{"formula": "clean (110) facet of W", "case": "reaction Si(nBu)(OH)3 → C4H11O3Si* + H* (by C-H scission; Si(nBu)(OH)3 = butyltrihydroxysilane), surface cell area 1.13 nm²", "xc": "rev-vdW-DF2//r2SCAN+rVV10", "remark": "r2SCAN+rVV10 missed its lab check on barriers; crowded by its periodic images", "E_TS relative to the separated reactants [eV]": -1.00}